Compound & Symmetry & System & Functional & Result \\
\hline
La2Pd6B & P-3m1 & (0001) surface, 15.9 Å film & GAM & density of states within about 0.2 eV of the Fermi level 0.393 states/eV per atom \\
Sc$_{4}$IrAg$_{3}$ & R-3m & neutral V$_\text{Ag}$ (next to 3 Ag, 3 Ir and 8 Sc), cell size N$_{atoms}$ = 32 & LAK & density of states within about 0.4 eV of the Fermi level 0.691 states/eV per atom \\